Simulation summary

elemental silicon-I, Ca interstitial, charge +1, spin 1/2, about C3v symmetry, nucleus: Si with 4 Si at 2.34 to 2.50 Å and 1 Ca at 2.83 Å, 2.83 Å from the atom with the most spin, mean of 3 alike by r²SCAN on HSE06 geometries (remark: probably depends on the cell's size; the isotropic part lacks core polarization) → isotropic ²⁹Si hyperfine coupling a -2.98 MHz, axial ²⁹Si hyperfine coupling b (A∥ = a + 2b) -4.49 MHz